HSE06 gives Al5Ti (#8) a mean density of states in a window of roughly ±0.2 eV centred on EF of 0.363 states/eV per atom.